Formula & Space group & Case & Theory & Result \\
\hline
V2PAsS6 & Cm & sheet, 1 layer & PBE+D3(BJ) & ⟨d$_{NN}$⟩ 2.228 angstrom; thickness between the outermost atoms 3.159 angstrom; cell parameter a 5.987 angstrom; unit-cell parameter b 10.68 angstrom \\
Zn2AsI & P3m1 & (11-20) surface, 6.2 Å film & GGA-PBEsol & ⟨d$_{NN}$⟩ 2.435 angstrom; film thickness (nucleus to nucleus) 4.676 angstrom; minimum nearest-neighbour distance 2.327 angstrom \\
wurtzite InP & P63mc & (11-20) surface, 4.1 Å film & r²SCAN & ⟨d$_{NN}$⟩ 2.483 angstrom; film thickness (nucleus to nucleus) 2.490 angstrom; minimum nearest-neighbour distance 2.483 angstrom \\
Ti2N2O & Cmc21 & (110) surface, 20.5 Å film & GGA-PBEsol & ⟨d$_{NN}$⟩ 1.833 angstrom; film thickness (nucleus to nucleus) 18.66 angstrom; minimum nearest-neighbour distance 1.758 angstrom \\
(010) FeB-type HfSi surface & - & 3.8 Å film & GGA-PBE & ⟨d$_{NN}$⟩ 2.589 angstrom; film thickness (nucleus to nucleus) 2.178 angstrom; minimum nearest-neighbour distance 2.464 angstrom \\
ZnF$_2$ & - & (001)-cut slab, about 8 Å thick, with Hg for the outermost Zn & GGA-PBEsol & ⟨d$_{NN}$⟩ 1.991 angstrom; thickness between the outermost atoms 6.799 angstrom; distance from a substituted site to the nearest host atom in the film 2.040 angstrom \\
(100) SnSi$_2$CGe$_2$ surface & Imm2 & 5.4 Å film & GGA-PBEsol & ⟨d$_{NN}$⟩ 2.173 angstrom; film thickness (nucleus to nucleus) 4.818 angstrom; minimum nearest-neighbour distance 1.415 angstrom \\
HfSTe & P3m1 & 2D form, 2 layers & PBE+D3(BJ) & ⟨d$_{NN}$⟩ 2.649 angstrom; thickness between the outermost atoms 9.496 angstrom; average layer-to-layer distance 6.268 angstrom \\
(010) FeCoB$_2$ surface & Pmc2$_1$ & 3.9 Å film & GGA-PBEsol & ⟨d$_{NN}$⟩ 1.859 angstrom; film thickness (nucleus to nucleus) 2.777 angstrom; minimum nearest-neighbour distance 1.687 angstrom \\
(101) InTe surface & I4/mcm & 8.1 Å film & GGA-PBEsol & ⟨d$_{NN}$⟩ 2.864 angstrom; film thickness (nucleus to nucleus) 6.231 angstrom; minimum nearest-neighbour distance 2.652 angstrom \\
HfZrTiSe$_6$ & Cm & 2D form, 1 layer & PBE+D3(BJ) & ⟨d$_{NN}$⟩ 2.614 angstrom; thickness between the outermost atoms 3.242 angstrom; cell parameter a 3.665 angstrom; unit-cell parameter b 19.04 angstrom \\
β-GaSe & - & 2D form, 2 layers & PBE+D3(BJ) & ⟨d$_{NN}$⟩ 2.462 angstrom; thickness between the outermost atoms 12.80 angstrom; average layer-to-layer distance 7.986 angstrom \\